Computed values

BeHgZn3Se5 (C2, No. 5), 20% unlike-species pairs, Imm2 ordering / HSE12 (remark: doubtful: it includes the strain energy of another functional's geometry) / relative energy vs. the Imm2 ordering with 40% heteroatomic pairs -1.147 meV atom⁻¹